uncovered (0001) face of ruthenium, C atom (bonded to 2 H, N and C; C-N 1.45 Å, C-C 1.53 Å) of intact adsorbed Hf(NEtMe)4, adsorbed at a surface density of 0.63 × 10¹⁴ per cm² | r2SCAN ΔSCF on r2SCAN+rVV10 geometries (remark: not checked against measurements) | initial-state part of the C 1s shift (relative to C bonded to 2 H, N and C in gaseous Hf(NEtMe)4, after adding the adsorbate-free surface's work function) 1.72 eV